Simulation summary

| Crystal | System | Theory | Remark | Result |
|---|---|---|---|---|
| a-GeSe | reaction Ge-Ge + H2O → Ge-OH + H-Ge of one molecule with one Ge-Ge bond, at one 2.65 Å bond selected for low transition-state energy, attacked Ge coordinated by 2 Se and 2 Ge, leaving Ge by 2 Se and 2 Ge, its other bonds at 99°, 108° and 140° to the breaking bond | PBE0-D3(BJ) on r²SCAN+rVV10 geometries | barely checked against measurements; a learned potential made the glass; probably about 0.2 eV too low, to judge by coupled cluster on molecules; the highest of 2 saddles | E(TS) − E(free molecule) − E(empty glass) 0.88 eV; E_a (from the molecule's lowest state next to the bond) 0.73 eV |
| amorphous SiO_x (x = 1.5) in a supercell of composition Si44O66 | reaction Si-O + NH3 → Si-NH2 + H-O of one molecule with one Si-O bond, lowest located in a site search for this bond type | PBE0-D3(BJ) on r²SCAN+rVV10 geometries | barely checked against measurements; the glass is a bond-switching model; probably about 0.2 eV too low, to judge by coupled cluster on molecules | E(TS) − E(free molecule) − E(empty glass) 0.58 eV |
| clean GaAs(001)-β2(2×4) | reaction PH2C(CH3)3(g) → PHC(CH3)3* + H* (dissociative adsorption) at the two atoms of one dimer (bare As and bare As), the dimer is a top one, 2.55 nm² cell | HSE06-D3(BJ)//r²SCAN+rVV10 | r2SCAN+rVV10 missed its lab check on barriers | energy of the transition state above the separated reactants 0.24 eV; E_b,rev from an intermediate state 0.94 eV |
| amorphous SiBCN with 8% H (modelled as Si28B24N54C8H10) | reaction Si-N + HBr → Si-Br + H-N of one molecule with one Si-N bond, at one 1.67 Å bond picked as typical, with the attacked Si bonded to 3 N and 1 C, and the leaving N to 3 Si at angles of 124° and 140° to the bond | r²SCAN+rVV10 | barely checked against measurements; the glass is a bond-switching model; other bonds change too; this glass's gap and easiest reactions may be those of defects; probably about 0.2 eV too low, to judge by coupled cluster on molecules; the attacked bond doesn't fully break | E(TS) − E(free molecule) − E(empty glass) 6.82 eV; E_a (from the molecule's lowest state next to the bond) 0.17 eV |
| amorphous Ta2O5 | reaction Ta-O + HBr → Ta-Br + H-O of one molecule with one Ta-O bond, lowest found in a search over such bonds | PBE0-D3(BJ) on r²SCAN+rVV10 geometries | barely checked against measurements; a learned potential made the glass; probably about 0.2 eV too low, to judge by coupled cluster on molecules; the search is unsure in glasses with a metal; the molecule may have easier ways to react; the attacked bond doesn't fully break | E(TS) − E(free molecule) − E(empty glass) 0.62 eV |
| a-SnO2 | reaction Sn-O + CH3OH → Sn-OCH3 + H-O of one molecule with one Sn-O bond, single reaction site chosen for low E_product, 2.09 Å bond, first shell of attacked Sn: 6 O, of leaving O: 3 Sn, θ at O = 106° and 124° relative to the bond | r²SCAN on r²SCAN+rVV10 geometries | barely checked against measurements; a learned potential made the glass; probably about 0.2 eV too low, to judge by coupled cluster on molecules; the search is unsure in glasses with a metal; a higher saddle may lie on the way | E(TS) − E(free molecule) − E(empty glass) 2.16 eV |
| amorphous SiOCN with 11% H (modelled as Si40O40N18C10H14) | reaction Si-C + H2S → Si-SH + H-C of one molecule with one Si-C bond, at one 1.88 Å bond picked as typical, with the attacked Si bonded to 2 O, 1 N and 1 C, and the leaving C to 2 H and 2 Si at angles of 106°, 106° and 129° to the bond | r²SCAN on r²SCAN+rVV10 geometries | barely checked against measurements; the glass is a bond-switching model; probably about 0.2 eV too low, to judge by coupled cluster on molecules | E(TS) − E(free molecule) − E(empty glass) 2.79 eV; E_a (from the molecule's lowest state next to the bond) 1.99 eV |
| amorphous ZnSnO3 | reaction Zn-O + H2 → Zn-H + H-O of one molecule with one Zn-O bond, at one 2.07 Å bond picked as typical, with the attacked Zn bonded to 4 O, and the leaving O to 3 Zn and 1 Sn at angles of 80°, 109° and 125° to the bond | r²SCAN+rVV10 | barely checked against measurements; a learned potential made the glass; other bonds change too; probably about 0.2 eV too low, to judge by coupled cluster on molecules; the search is unsure in glasses with a metal; reducing the cations instead may be far more favourable; the energy may include a settling of the glass; a higher saddle may lie on the way | E(TS) − E(free molecule) − E(empty glass) 1.78 eV |
| a-HfO2 | reaction Hf-O + H2S → Hf-SH + H-O of one molecule with one Hf-O bond, lowest located in a site search for this bond type | r²SCAN on r²SCAN+rVV10 geometries | barely checked against measurements; a learned potential made the glass; probably about 0.2 eV too low, to judge by coupled cluster on molecules; the search is unsure in glasses with a metal; the molecule may have easier ways to react; the attacked bond doesn't fully break; a higher saddle may lie on the way | E(TS) − E(free molecule) − E(empty glass) 1.69 eV |
| hydroxylated (101) face of α-cristobalite (SiO2) bearing 4.9 Q³ silanols per nm² | etch step (*NH)SiF2(CH3) + HF(g) + NH3(g) → *NH2 + NH3(g) + SiF3(CH3)(g) (HF breaking the last Si-N back bond, with NH3 as the proton's relay), simulation cell of 1.63 nm² | HSE06-D3(BJ)//r²SCAN+rVV10 with a CCSD(T) cluster correction | r2SCAN+rVV10 missed its lab check on barriers; a lower path may exist | ΔE_TS vs. isolated reactants -0.92 eV; reverse barrier height (from an intermediate state) 0.28 eV |
| NH2/NH-terminated β-Si3N4(10-10) (4.5 NH2/nm², 4.5 NH/nm²) | etch step (*N)3Si(NH2) + HCl(g) → (*N)3SiCl + NH3(g) (HCl replacing NH2), simulation cell of 1.32 nm² | RPBE//r²SCAN+rVV10 | r2SCAN+rVV10 missed its lab check on barriers; a higher saddle may lie on the way; a lower path may exist; the saddle covers only a later part of the step | ΔE_TS vs. isolated reactants 0.44 eV |
| a-WO3 | reaction W-O + HBr → W-Br + H-O of one molecule with one W-O bond, a single typical 1.91 Å bond between the attacked W (bound to 5 O) and the leaving O (bound to 2 W, bond angle 108°) | r²SCAN on r²SCAN+rVV10 geometries | barely checked against measurements; a learned potential made the glass; its cells are open ones, with large voids; probably about 0.2 eV too low, to judge by coupled cluster on molecules; the search is unsure in glasses with a metal; the attacked bond doesn't fully break | E(TS) − E(free molecule) − E(empty glass) 0.46 eV; E_a (from the molecule's lowest state next to the bond) 0.78 eV |
| borophosphosilicate glass (Si28B6P4O75, B:P:Si = 3:2:14) | reaction B-O + H2S → B-SH + H-O of one molecule with one B-O bond, for cleavage of an individual 1.37 Å B–O bond chosen for a low-lying transition state, target B bearing 3 O, departing O shared by 1 B and 1 Si, bridging angle 118° | r²SCAN+rVV10 | barely checked against measurements; the glass is a bond-switching model; probably about 0.2 eV too low, to judge by coupled cluster on molecules; the attacked bond doesn't fully break; a higher saddle may lie on the way | E(TS) − E(free molecule) − E(empty glass) 1.00 eV; E_a (from the molecule's lowest state next to the bond) 1.50 eV |
| Si32C16O48H32 supercell representing OSG (SiCOH) with one CH2 bridge per three oxygen bridges | reaction Si-C + HBr → Si-Br + H-C of one molecule with one Si-C bond, single typical site: bond length 1.84 Å, Si under attack with 3 O and 1 C neighbors, departing C with 2 H and 2 Si neighbors and angles to the bond of 110°, 110° and 110° | rev-vdW-DF2 on r²SCAN+rVV10 geometries | barely checked against measurements; the glass is a bond-switching model; probably about 0.2 eV too low, to judge by coupled cluster on molecules | E(TS) − E(free molecule) − E(empty glass) 1.64 eV; E_a (from the molecule's lowest state next to the bond) 2.17 eV |
| a-Nb2O5 | reaction Nb-O + CH3OH → Nb-OCH3 + H-O of one molecule with one Nb-O bond, lowest located in a site search for this bond type | r²SCAN+rVV10 | barely checked against measurements; a learned potential made the glass; probably about 0.2 eV too low, to judge by coupled cluster on molecules; the search is unsure in glasses with a metal; the attacked bond doesn't fully break | E(TS) − E(free molecule) − E(empty glass) -0.52 eV |
| a-Si2N2O | reaction Si-N + HCl → Si-Cl + H-N of one molecule with one Si-N bond, one bond picked for low TS energy, r = 1.72 Å, attacked Si coordination: 1 O + 3 N, leaving N coordination: 3 Si (87°, 122° to the bond) | PBE0-D3(BJ) on r²SCAN+rVV10 geometries | barely checked against measurements; a learned potential made the glass; probably about 0.2 eV too low, to judge by coupled cluster on molecules; the highest of 2 saddles; the attacked bond doesn't fully break | E(TS) − E(free molecule) − E(empty glass) 0.34 eV; E_a (from the molecule's lowest state next to the bond) 0.15 eV |
| a-GeSe2 | reaction Ge-Se + HF → Ge-F + H-Se of one molecule with one Ge-Se bond, a single typical 2.38 Å bond between the attacked Ge (bound to 4 Se) and the leaving Se (bound to 2 Ge, bond angle 80°) | r²SCAN on r²SCAN+rVV10 geometries | barely checked against measurements; a learned potential made the glass; probably about 0.2 eV too low, to judge by coupled cluster on molecules | E(TS) − E(free molecule) − E(empty glass) 1.06 eV; E_a (from the molecule's lowest state next to the bond) 1.30 eV |
| Si(100) 2×1 with both atoms of every dimer bearing one Br | etch step (*Si)2(*SiBr)SiBr + Cl(g) → (*Si)2SiBrCl + *SiBr• (Cl• breaking the Si-Si dimer bond), surface area of 1.18 nm² per cell | rev-vdW-DF2//r²SCAN+rVV10 | r2SCAN+rVV10 missed its lab check on barriers; a barrierless path may exist; semilocal DFT tends to lower or remove radicals' barriers; without the halogen atom's spin-orbit coupling | ΔE_TS (relative to the separated reactants) -0.30 eV |
| PSG with a 1:8 P:Si atomic ratio (modeled as Si32P4O74) | reaction P=O + HCl → P(Cl)-OH of one molecule with one P=O bond, lowest located in a site search for this bond type | r²SCAN+rVV10 | barely checked against measurements; the glass is a bond-switching model; probably about 0.2 eV too low, to judge by coupled cluster on molecules | E(TS) − E(free molecule) − E(empty glass) 0.71 eV |
| Si52N56H16 model of Si-rich a-SiN:H with 13% hydrogen content | reaction Si-Si + HCl → Si-Cl + H-Si of one molecule with one Si-Si bond, averaged over 3 representative bonds | PBE0-D3(BJ) on r²SCAN+rVV10 geometries | barely checked against measurements; the glass is a bond-switching model; probably about 0.2 eV too low, to judge by coupled cluster on molecules; many such bonds gave no path; at some sites the attacked bond doesn't fully break | E(TS) − E(free molecule) − E(empty glass) 2.42 eV; E_a (from the molecule's lowest state next to the bond) 0.73 eV |
| Ge(100)-2×1 with each dimer capped by one OH and one H and all OH aligned along one side of the row | etch step (*Ge)2(*GeH)Ge(OH) + HBr(g) → (*Ge)2(*GeH)GeBr + H2O(g) (HBr replacing OH), at the Ge whose 1.80 Å bond ruptures, initially bound to O at 1.80 Å and to Ge at 2.44, 2.45 and 2.52 Å, lateral cell area 1.28 nm² | rev-vdW-DF2//r²SCAN+rVV10 | r2SCAN+rVV10 missed its lab check on barriers; a higher saddle may lie on the way; the saddle covers only a later part of the step | ΔE_TS vs. isolated reactants -0.87 eV; effective barrier (largest energy rise from an earlier to a later state along the pathway, including desorption) 0.57 eV |
| amorphous TiSi2O6 | reaction Si-O + NH3 → Si-NH2 + H-O of one molecule with one Si-O bond, at one 1.61 Å bond picked as typical, with the attacked Si bonded to 4 O, and the leaving O to 2 Si at an angle of 134° to the bond | rev-vdW-DF2 on r²SCAN+rVV10 geometries | barely checked against measurements; a learned potential made the glass; other bonds change too; probably about 0.2 eV too low, to judge by coupled cluster on molecules; the search is unsure in glasses with a metal; the attacked bond doesn't fully break; counted from a lower form of the glass | E(TS) − E(free molecule) − E(empty glass) 1.77 eV |
| amorphous SiOₓ with x = 1.75 (modelled as Si40O70) | reaction Si-Si + HBr → Si-Br + H-Si of one molecule with one Si-Si bond, at one 2.3 Å bond picked for a low product, with the attacked Si bonded to 3 O and 1 Si, and the leaving Si to 3 O and 1 Si at angles of 110°, 110° and 111° to the bond | PBE0-D3(BJ) on r²SCAN+rVV10 geometries | barely checked against measurements; the glass is a bond-switching model; other bonds change too; probably about 0.2 eV too low, to judge by coupled cluster on molecules | E(TS) − E(free molecule) − E(empty glass) 2.41 eV; E_a (from the molecule's lowest state next to the bond) 1.32 eV |
| C96H54 model of a-C:H at 36 at% H | reaction C=C + HBr → C(Br)-CH of one molecule with one C=C bond, at one 1.35 Å bond picked for a low transition state, with the attacked C bonded to 1 H and 2 C, and the double bond's other C to 1 H and 2 C at angles of 118° and 125° to the bond | r²SCAN on r²SCAN+rVV10 geometries | barely checked against measurements; the glass is a bond-switching model; probably about 0.2 eV too low, to judge by coupled cluster on molecules; the highest of 2 saddles | E(TS) − E(free molecule) − E(empty glass) 0.72 eV |